Simulation summary

## the reaction Mo((CH3)3CN)2Cl2(g) + 8 O2(g) → Mo(s) + 8 CO(g) + N2(g) + 2 HCl(g) + 8 H2O(g)
ωB97M(2) with measured sublimation enthalpies results
remark: the same calculation in ωB97M-V missed its lab check
ΔH(298 K) of reaction: -26.25 eV

## reaction Rh(acac)(CO)2(g) + 5/2 H2(g) → Rh(s) + 4 CO(g) + 3 CH4(g), acac: acetylacetonate
ωB97M-V with measured sublimation enthalpies results
remark: this method missed its lab check
ΔH(298 K) of reaction: -0.63 eV